First-principles data

crystal  symmetry  method  remark  enthalpy of mixing ΔH_mix from the F-43m end members InSb and AlSb [meV per atom]
AlIn3Sb4  P-43m  revTPSS  doubtful: it includes the strain energy of another functional's geometry  6.048